DFT results

r²SCAN+rVV10 gives the etch step (*O)3Si(SH) + HF(g) → (*O)3SiF + H2S(g) (HF replacing SH) on OH-terminated SiO₂(101) (α-cristobalite, single silanols, 4.9 OH nm⁻²) (A_cell = 1.63 nm²) a d(Si–F) of the new bond in the product of 1.57 angstrom. r²SCAN+rVV10 predicts that the etch step (*O)2(*SiH)SiF + HF(g) + H2O(g) → (*O)(*SiH)SiF2 + *OH + H2O(g) (HF breaking the Si-O back bond, with H2O as the proton's relay; O inserted in two of its back bonds) on dimerized Si(100)-(2×1) with one terminal Si-H bond per dimer atom (A_cell = 1.18 nm²) has a d(Si–F) of the new bond in the product of 1.61 angstrom and a d(O–H) of the new bond in the product of 0.96 angstrom. r²SCAN+rVV10 gives the etch step (*N)2(*NH)SiCl + HF(g) → (*N)2(*NH)SiF + HCl(g) (HF replacing Cl) on β-Si₃N₄(0001) (Cl: 6.0 nm⁻², NH: 6.0 nm⁻²) (A_cell = 1.50 nm²) a d(Si–F) of the new bond in the product of 1.60 angstrom.